hexagonal V2AlC (space group P6_3/mmc), N bound to the Al vacancy, N adjacent to 2 Al and 2 V | r²SCAN | shortest N-Al distance: 1.91 Å | shortest N-V distance: 1.95 Å | distance of N from the nearest ideal Al site (a vacated one): 1.53 Å
cubic RuAl (space group Pm-3m), Cu_Ru + N_i defect complex, CsCl-type structure, 108-site supercell, separation 3.72 Å, 1 shared host neighbour, N with 2 Al and 4 Ru neighbours | r²SCAN | shortest N-Al distance: 1.82 Å